Calculated properties

With DFT-PBEsol, we obtain for SnSiGe2 (P63mc) (+0.8% biaxial strain in the (0001) plane) a density of states within about 0.2 eV of the Fermi level of 0.042 states/eV per atom, an energy relative to the unstrained cell of 1.343 meV/atom and a mean in-plane stress, positive in tension of 1.155 GPa.

Calculations on ruthenium nickel silicide (RuNiSi₄) (R3̄m) with WC yield a density of states within about 0.2 eV of the Fermi level of 0.350 states/eV per atom.

With DFT-PBEsol, we obtain for the Rh-Pt-Cu compound RhPtCu₆ (P6̄m2) (+1% biaxial strain in the (10-10) plane) a density of states within about 0.2 eV of the Fermi level of 0.576 states/eV per atom.

Calculations on the Sc-In compound Sc₂In (P6₃/mmc) (on the lattice of Y2In) with DFT-r2SCAN yield a density of states within about 0.2 eV of the Fermi level of 1.346 states/eV per atom.

Calculations on TiCoNiSi6 (P3m1) (-1% uniaxial strain along [1-100]) with DFT-r2SCAN (remark: doubtful: the average over energy may be far from the value at the Fermi level itself, and can even change the other way) yield a density of states within about 0.2 eV of the Fermi level of 0.222 states/eV per atom.

Calculations on the Cu-Co-Ni-Al compound CuCoNi₂Al₄ (Pmmm) with DFT-PBE yield a density of states within about 0.2 eV of the Fermi level of 0.465 states/eV per atom.

Calculations on VWS₂Se₂ (P3m1) with PBE+D3(BJ) yield a density of states within about 0.2 eV of the Fermi level of 0.294 states/eV per atom, a spin polarisation near the Fermi level of -36.77 % and a largest spin moment on one atom of 0.733 μB.

With DFT-PBEsol, we obtain for Si₃C₂Ge (I4̄m2) (+0.8% uniaxial strain along [110]) a density of states within about 0.2 eV of the Fermi level of 0.197 states/eV per atom.

With DFT-PBEsol, we obtain for tantalum tin germanide (Ta₆SnGe) (Pm3̄) (+1% biaxial strain in the (001) plane) a density of states within about 0.2 eV of the Fermi level of 1.107 states/eV per atom, an energy relative to the unstrained cell of 2.817 meV/atom and a mean in-plane stress, positive in tension of 3.224 GPa.

Calculations on cubic magnesium stannide (at 3 GPa) with DFT-PBEsol (remark: doubtful) yield a density of states within about 0.2 eV of the Fermi level of 0.056 states/eV per atom.

Calculations on the Ru-Pt-Pd-Ni compound Ru₃PtPdNi (Pmm2) (on the lattice of Fe3PtPdNi) with DFT-PBE yield a density of states within about 0.2 eV of the Fermi level of 1.379 states/eV per atom.

Calculations on cesium silver cobalt fluoride (Cs₂AgCoF₆) (Fm3̄m) with DFT (LDA) (remark: doubtful: the average over energy may be far from the value at the Fermi level itself, and can even change the other way) yield a density of states within about 0.2 eV of the Fermi level of 0.991 states/eV per atom.

Calculations on hafnium titanium chromium nitride (HfTi₂Cr₂N₅) (R3m) with DFT-PBE yield a density of states within about 0.2 eV of the Fermi level of 0.359 states/eV per atom, a spin polarisation near the Fermi level of -19.57 % and a largest spin moment on one atom of 2.295 μB.

With PBE+rVV10L, we obtain for platinum telluride (PtTe) (R3̄m) (+1% biaxial strain in the (0001) plane) a density of states within about 0.2 eV of the Fermi level of 0.479 states/eV per atom and a mean Fermi velocity of 8.245 10⁵ m/s.

With DFT-PBEsol, we obtain for WMo2C3 (P-6m2) (at 6 GPa) a density of states within about 0.2 eV of the Fermi level of 0.188 states/eV per atom.

Calculations on cesium titanium bromide (CsTiBr₃) (P6₃/mmc) with DFT-PBEsol yield a density of states within about 0.2 eV of the Fermi level of 0.546 states/eV per atom, a spin polarisation near the Fermi level of 86.55 % and a largest spin moment on one atom of 0.772 μB.

With SCAN, we obtain for Nb2AsP (Imm2) (remark: doubtful) a density of states within about 0.2 eV of the Fermi level of 0.166 states/eV per atom.

Calculations on SrCaHfIrO₆ (I4̄) with DFT-PBE yield a density of states within about 0.2 eV of the Fermi level of 0.406 states/eV per atom, a spin polarisation near the Fermi level of -62.81 % and a largest spin moment on one atom of 0.567 μB.

With DFT-PBEsol, we obtain for the Ta-Rh compound Ta₂Rh (I4/mcm) (on the lattice of Zr2Rh) a density of states within about 0.2 eV of the Fermi level of 0.969 states/eV per atom.

With vdW-DF-C09, we obtain for D022 NbPd₃ (-0.8% biaxial strain in the (100) plane) a density of states within about 0.2 eV of the Fermi level of 0.487 states/eV per atom and a mean Fermi velocity of 4.520 10⁵ m/s.

Calculations on silver iodide (Ag₂I₃) (R3̄c) (at 8 GPa) with DFT-r2SCAN yield a density of states within about 0.2 eV of the Fermi level of 0.781 states/eV per atom.

With DFT-PBEsol, we obtain for the Au-In compound AuIn₄ (C2/m) (+2% biaxial strain in the (100) plane) a density of states within about 0.2 eV of the Fermi level of 0.417 states/eV per atom, an energy relative to the unstrained cell of 4.174 meV/atom and a mean in-plane stress, positive in tension of 1.231 GPa.

Calculations on titanium molybdenum nitride (TiMoN₂) (P6̄m2) (at 6 GPa) with DFT-PBEsol yield a density of states within about 0.2 eV of the Fermi level of 0.339 states/eV per atom and a mean Fermi velocity of 2.074 10⁵ m/s.

Calculations on tantalum titanium silicide (TaTi₃Si₄) (Pmmm) with DFT-r2SCAN yield a density of states within about 0.2 eV of the Fermi level of 0.514 states/eV per atom.